Calculations on orthorhombic PdV (No. 51) (-0.75% uniaxial strain along [100]) with PBEsol yield a volume per atom of 13.6 A^3/atom.

With HSE06, we obtain for rhombohedral InKO₂ (No. 160) (on the lattice of KScO2) a calculated minimum direct band gap of 4.120 eV.

Calculations on rutile SnO2 (P42/mnm) with GAM (remark: doubtful) yield a ⟨ε∞⟩ of 4.247 and a n∞ (orientational average) of 2.061. In the lab, it shows an electronic permittivity of 4 (rutile, directional average) and a refractive index of 1.997 (tetragonal, 293 K).

With PBEsol, we obtain for tetragonal IrRu₂MnV₂ (No. 139) (remark: not the ground state) a formation energy from the elements of -0.19 eV atom⁻¹.

With MACE-MPA-0 (machine-learned potential), we obtain for tetragonal PdCoNb₄Ti₆ (No. 139) (+1.5% biaxial strain in the (110) plane) a wavenumber of the lowest-lying optical phonon at the Brillouin zone centre (negative if imaginary) of 70.39 cm-1.

With HSE06, we obtain for tetragonal TlHgCl (No. 129) a calculated band gap of 0.00 eV.

Calculations on tetragonal CoSb₂ (No. 140) with PBEsol+SOC yield a N(E) within ~0.2 eV of EF of 0.870 states/eV per atom.

Calculations on trigonal SnK₂Cl₆ (No. 164) with PBEsol yield an effective mass of electrons of 0.57 m₀.

Calculations on monoclinic ScBS₃ (No. 12) with PBEsol (remark: without LO-TO splitting) yield an ω_max(Γ) of 702 cm-1.

Calculations on orthorhombic Pd₂La₂Ge (No. 71) with HSE06 yield a calculated band gap of 0.00 eV.

Calculations on cubic SnCoMn₂ (No. 216) (+1.2% uniaxial strain along [111]) with WC yield a N(E) within ~0.2 eV of EF of 1.340 states/eV per atom, a ⟨vF⟩ of 2.091 10⁵ m/s, a spin polarization near the Fermi level of -58.79 % and a highest spin moment of any atom of 3.151 Bohr magnetons.

Calculations on LaSrSb2As2 (Amm2) with PBEsol+SOC (remark: doubtful) yield a N(E) within ~0.2 eV of EF of 0.358 states/eV per atom.